Compound, Space group, Method, Result
NH4CoPO4·H2O, Pnma, r2SCAN+U+rVV10 shifted to the HSE06 gap, index of refraction for a-polarized light (589 nm) 1.62; refractive index nb at 589 nm 1.64; index of refraction for c-polarized light (589 nm) 1.65
BaF6Ru, R-3m, r2SCAN shifted to the HSE06 gap, ordinary refractive index at 589 nm 1.67; index of refraction for c-polarized light (589 nm) 1.70
Ca4N2Pd, Cmcm, r2SCAN shifted to the HSE06 gap, index of refraction for a-polarized light (589 nm) 1.99; refractive index nb at 589 nm 3.32; index of refraction for c-polarized light (589 nm) 4.08
GaTe (gallium telluride), R3m, r2SCAN+rVV10 shifted to the HSE06 gap, ordinary refractive index at 589 nm 3.41; index of refraction for c-polarized light (589 nm) 3.27
AsCuK2, Cmcm, r2SCAN+rVV10 shifted to the HSE06 gap, index of refraction for a-polarized light (589 nm) 2.52; refractive index nb at 589 nm 2.96; index of refraction for c-polarized light (589 nm) 3.24
CeCs2Cu3F12, R-3m, r2SCAN shifted to the HSE06 gap, ordinary refractive index at 589 nm 1.61; index of refraction for c-polarized light (589 nm) 1.59
Ag2F8Zn, P21/c, r2SCAN shifted to the HSE06 gap, refractive index nb at 589 nm 1.59; 589 nm refractive index along an indicatrix axis inclined at 33° to a 2.08; refractive index at 589 nm at 52° to the c axis 2.14
C20H13BrO2S, P-1, r2SCAN+rVV10 shifted to the HSE06 gap, 589 nm refractive index along an indicatrix axis inclined at 36° to a 1.73; n(589 nm) at 23° from the b axis 1.92; refractive index at 589 nm at 40° to the c axis 2.34
LuPS4 (lutetium thiophosphate), P-1, r2SCAN+rVV10 shifted to the HSE06 gap, refractive index at 589 nm at 28° to the c axis 2.31; n(589 nm) at 23° from the b axis 2.40; n(589 nm) nearly ⊥ bc 2.50
F8Na3W, C2/c, r2SCAN+U shifted to the HSE06 gap, refractive index nb at 589 nm 1.52; 589 nm refractive index along an indicatrix axis inclined at 57° to a 1.54; refractive index at 589 nm at 26° to the c axis 1.55
Sr3Sn2O7, Cmcm, r2SCAN shifted to the HSE06 gap, index of refraction for a-polarized light (589 nm) 1.92; refractive index nb at 589 nm 1.92; index of refraction for c-polarized light (589 nm) 1.90
Cr2O8P2Zn, C2/c, r2SCAN+U shifted to the HSE06 gap, 589 nm refractive index along an indicatrix axis inclined at 15° to a 1.72; refractive index nb at 589 nm 1.73; refractive index at 589 nm at 17° to the c axis 1.74